Formula  Symmetry  Theory  Result
Sc2NiGa  P4/mmm, No. 123  DFT-r2SCAN  lattice parameter along the a axis 3.223 angstrom; c-axis lattice parameter 6.633 angstrom; crystallographic density D_x 5.262 g/cc; mean nearest-neighbour distance 2.782 angstrom; mean bond length at the Sc site for 14-fold coordination 3.006 angstrom
LaYSc2Zn2In2  P-4m2  DFT-r2SCAN  electronic DOS in a window of about ±0.4 eV centered on the Fermi energy 0.721 states/eV per atom; polycrystalline shear modulus in the Voigt-Reuss-Hill approximation 29.84 GPa; E_Hill 77.34 GPa; Poisson's ratio ν_H in the Hill approximation 0.296; polycrystalline longitudinal sound velocity 4.188 km/s; transverse sound velocity v_t of the polycrystalline aggregate 2.255 km/s